Simulation summary

[mTASK] Ga3B3As4Sb2 in P3m1, constrained to the Al3B3As4Sb2 lattice: calculated band gap = 0.00 eV
[TASK] FeRh4 in R-3m, at a pressure of 4 GPa (remark: doubtful: the run may have ended in a false, metastable or unconverged electronic or spin state): net moment = 0.71 μB/atom